gaseous P(SH)2⁻, singlet, anion of: bis(sulfanyl)phosphorus
functional: ωB97X-D3(BJ)
phosphorus–sulfur distance (centre to ligand): 2.137 Å
angle S-P-S: 103 degrees

gaseous PS⁻, triplet, anion of: phosphorus monosulfide
functional: ωB97X-D3(BJ)
P–S distance: 1.985 Å